Calculated properties

Stillinger-Weber (force field) run on Hg2Cd3Se4Te [#44] finished: minimum optical phonon frequency ω_min at the Γ point (imaginary modes negative) = 46.13 cm^-1
PBEsol run on Rh2Mo [#139] finished: minimum optical phonon frequency ω_min at the Γ point (imaginary modes negative) = 140.5 cm^-1
PBEsol run on Ga5FeY [#123] finished: minimum optical phonon frequency ω_min at the Γ point (imaginary modes negative) = 87.20 cm^-1
PBEsol run on Al3Co2Mn [#123] finished: minimum optical phonon frequency ω_min at the Γ point (imaginary modes negative) = 168.6 cm^-1